{"formula": "tetragonal BaO2", "sg": "I4/mmm", "case": "temperature: 300", "xc": "Boltzmann equation in r2SCAN", "average frequency-normalised phonon linewidth at 300 K (Boltzmann transport, r2SCAN) [%]": 14.7}